Simulation summary

Ag2BaZn2 (I4/mmm) by r²SCAN (remark: metallic, and in good metals electrons carry most of the heat) => K/G 3.41, vl 3.19 km s⁻¹, shear-wave speed cs 1.47 km s⁻¹, average sound speed v_avg 1.65 km s⁻¹, characteristic Debye temperature Θ 172 K, minimum lattice thermal conductivity 0.42 W/mK
NaO6Sr3U (R-3c) by r2SCAN+U => ab-plane effective electron mass 5.3 m₀, me* along c 2.6 m₀
Mg2Se4Si (I-42m) by r2SCAN+rVV10 => electron DOS effective mass 0.98 m₀, effective density of states at the conduction band edge at 300 K 2.5e+19 cm^-3, splitting between the lowest and second-lowest conduction bands 0.18 eV, effective hole mass 1.5 m₀, hole density-of-states effective mass 4.6 m₀, effective DOS Nv (T = 300 K) 2.4e+20 cm^-3
C2CoSc (P4/nmm) by r²SCAN => bulk modulus B 216 GPa
Li2Sr3Tl (P-3m1) by r²SCAN => perceptual lightness L* 79, CIELAB a* -5, b* -2, C* (CIELAB color) 5
AgCl6NaSr2 (R3) by r2SCAN+rVV10 => electron DOS effective mass 0.45 m₀, effective density of states at the conduction band edge at 300 K 7.6e+18 cm^-3, splitting between the lowest and second-lowest conduction bands 1.94 eV, effective hole mass 13 m₀, hole density-of-states effective mass 16 m₀, effective DOS Nv (T = 300 K) 1.6e+21 cm^-3
C6K2N6Pt (P-31m) by r²SCAN => K/G 3.13, vl 3.19 km s⁻¹, shear-wave speed cs 1.51 km s⁻¹, average sound speed v_avg 1.70 km s⁻¹, characteristic Debye temperature Θ 183 K, minimum lattice thermal conductivity 0.45 W/mK
Se6TaZr2 (C2/m) by r2SCAN+rVV10 => elastic stiffness constant C46 20.0 GPa
Ca5Cr3O13 (P1) by r2SCAN+U shifted to the HSE06 gap => index of refraction at 14° to the b-axis for a wavelength of 589 nm 1.95, index of refraction at 14° to the a-axis for a wavelength of 589 nm 1.97, refractive index at 589 nm at 39° to the c axis 2.07
AuCa2Zn2 (C2/m) by r²SCAN => Zn–Zn nearest-neighbor distance 2.51 Å, NN Au–Zn separation 2.62 Å, NN Ca–Zn separation 3.09 Å
CaCN2 (P21/c) by r²SCAN => effective mass of electrons 1.70 m₀
Ni3O8Te (P2) by r2SCAN+U => formation energy -0.89 eV atom⁻¹